compound & space group & system & method & remark & result \\
\hline
InTe & P63/mmc & lead on the indium site (PbIn), -1.2% (0001) epitaxial strain, dopant fraction 1/16 & DFT (LDA) & doubtful: the moment doesn't fit the electron count, so bands are partly filled on this k-mesh & net spin moment of the cell 0.556 μB; largest spin moment on one atom 0.151 μB \\
Cs2LiIrC6N6 & Fm-3m & neutral missing nitrogen atom (VN), simulation box of 32 atoms & DFT-PBEsol & - & net spin moment of the cell 1 μB; largest spin moment on one atom 0.471 μB \\
Cs2Na2PBr & P4mm & lead on the sodium site (PbNa), dopant: Pb, 12.5% & AM05 & - & net spin moment of the cell 0.999 μB; largest spin moment on one atom 0.366 μB \\
Cu2InGaO4 & P-3m1 & neutral missing copper atom (VCu), simulation box of 32 atoms & DFT-PBE & doubtful & net spin moment of the cell 0.381 μB; largest spin moment on one atom 0.123 μB \\
MgCdAl4O8 & F-43m & neutral magnesium-on-aluminum antisite (MgAl), simulation box of 28 atoms & mBJ & - & net spin moment of the cell 1 μB; largest spin moment on one atom 0.259 μB \\
Mg7ZnS8 & Cmmm & silver on the magnesium site (AgMg) (site 1 of 4), 1/21 substitution & DFT (LDA) & - & net spin moment of the cell 0.972 μB; largest spin moment on one atom 0.182 μB \\
Li4Cl3Br & R-3m & neutral missing lithium atom (VLi) (next to 6 Cl), simulation box of 32 atoms & PBE+D3 & doubtful: the moment doesn't fit the electron count, so bands are partly filled on this k-mesh & net spin moment of the cell 0.635 μB; largest spin moment on one atom 0.165 μB \\
Cs2Cu2TiSe4 & P42/mcm & Pt substituting for Cu, 1 in 8 & DFT-PBEsol & doubtful: the moment doesn't fit the electron count, so bands are partly filled on this k-mesh & net spin moment of the cell 0.781 μB; largest spin moment on one atom 0.261 μB \\
GeTiO4 & F-43m & neutral Ti vacancy, 24-atom cell & DFT-PBEsol & - & net spin moment of the cell 4 μB \\
wurtzite AlAs & - & neutral aluminum-on-arsenic antisite (AlAs), simulation box of 72 atoms & DFT-PBEsol & doubtful & net spin moment of the cell 0.500 μB; largest spin moment on one atom 0.054 μB \\
In3P2Sb & P3m1 & germanium on the antimony site (GeSb), +2% biaxial strain in the (0001) plane (cubic {111}), 1 in 4 substituted & DFT (LDA) & doubtful: the moment doesn't fit the electron count, so bands are partly filled on this k-mesh & net spin moment of the cell 0.622 μB; largest spin moment on one atom 0.151 μB \\
CdSnO3 & R32 & nitrogen on the oxygen site (NO) (4-fold site), dopant: N, 8.33% & DFT-PBE & - & net spin moment of the cell 1.002 μB; largest spin moment on one atom 0.747 μB \\